First-principles data

amorphous InGaZnO4, O atom (bonded to 1 In, 1 Ga and 1 Zn; 2.75 Å from the defect) at interstitial H (charge -1; as H on metal; nearest metals Zn at 1.6 Å, In at 2.1 Å, Zn at 2.8 Å, In at 3.0 Å and Ga at 3.3 Å)
functional: HSE06 on r²SCAN geometries
remark: such values missed their lab check; a learned potential made the glass; usually not the lowest form at this charge
quadrupole coupling C_Q of ¹⁷O: 5.55 MHz

amorphous In-Ga-Zn oxide (In:Ga:Zn = 2:1:1), O atom (bonded to 1 In, 2 Ga and 1 Zn at 1.83 to 2.25 Å), defect-free, quenched sample 6
functional: r²SCAN with semicore states
remark: such values missed their lab check; a learned potential made the glass
quadrupole coupling C_Q of ¹⁷O: 3.60 MHz